First-principles data

Compound  Symmetry  Functional  Remark  Onset of direct absorption at 1 per μm [eV]  Calculated onset above band gap [eV]  Onset of direct absorption at 10 per μm [eV]  Direct absorption at 589 nm [per μm]  Efficiency of an ideal solar cell 0.5 μm thick by direct absorption [%]
Rb2ZnP2Se6  P-1  r2SCAN+rVV10 shifted to the HSE06 gap  -  2.97  0.14  3.47  0.00  5.0
Li3TcO4  Pmmn  r2SCAN shifted to the HSE06 gap  -  3.11  0.11  3.27  0.00  3.2
cuprosklodowskite (CuU2Si2O10(OH)2·6H2O)  -  r2SCAN shifted to the HSE06 gap  -  4.83  0.69  4.94  0.00  0.0
MgAl2O4  R3m  r2SCAN shifted to the HSE06 gap  -  6.80  0.14  7.67  0.00  0.0
NaBa2ReN4  P2_1/m  r2SCAN shifted to the HSE06 gap  -  3.31  0.12  3.93  0.00  2.1
C4H7NO5  P2_12_12_1  r2SCAN+rVV10 shifted to the HSE06 gap  -  6.27  0.07  7.05  0.00  0.0
Rb3DyCl6  P2_1/c  r2SCAN+rVV10 shifted to the HSE06 gap  4f levels left out  6.88  0.12  7.01  0.00  0.0
Al(NH3)3Cl3  P-1  r2SCAN+rVV10 shifted to the HSE06 gap  -  6.79  0.33  7.59  0.00  0.0